Calculated properties

Q: What does PBEsol, with HSE06's band energies give for SbAs [P213] (carriers: electrons)?
A: The magnitude of the Seebeck coefficient at an electron concentration of 10¹⁸ cm⁻³ in that model is 490 μV/K and the conduction-band density-of-states mass from the HSE06 band structure is 1.89 m_e.

Q: What does PBEsol, with HSE06's band energies give for InAlSb2 [I-42d] (carriers: electrons)?
A: The magnitude of the Seebeck coefficient at an electron concentration of 10¹⁸ cm⁻³ in that model is 140 μV/K and the conduction-band density-of-states mass from the HSE06 band structure is 0.07 m_e.

Q: What does PBEsol, with HSE06's band energies give for InSe (indium monoselenide) [R3m]?
A: The magnitude of the Seebeck coefficient at an electron concentration of 10¹⁸ cm⁻³ in that model is 200 μV/K and the conduction-band density-of-states mass from the HSE06 band structure is 0.12 m_e.